Calculated properties

crystal & system & method & remark & (0/+1) donor level above the valence band [eV] & linear pressure coefficient of ε(+1/0) − E_VBM [meV/GPa] & d(E_C − E_T)/dp, +1/0 level [meV/GPa] \\
\hline
bixbyite scandium oxide & point defect V_O, minimum-energy configuration at every charge state & HSE06 hybrid DFT & not checked against measurements & 4.22 & -3 & 11 \\